First-principles data

| Crystal | Space group | Theory | Result |
|---|---|---|---|
| DyTiGe (dysprosium titanium germanide) | P4/nmm | r2SCAN | Dy 5d PDOS at E$_F$ (states/eV/Dy atom) 0.50; Ti 3d PDOS at E$_F$ (states/eV/Ti atom) 0.45; Ge 4s PDOS at E$_F$ (states/eV/Ge atom) 0.004; Ge 4p PDOS at E$_F$ (states/eV/Ge atom) 0.097 |
| Pd-Au-Zn compound Pd$_2$AuZn | P4/mmm | r2SCAN | shear modulus 45.9 GPa; Young's modulus (Y) 126 GPa; Poisson's ratio (μ) 0.37; volumetric mass density 13.1 g/cm^3; K 163 GPa; A^U 2.4 |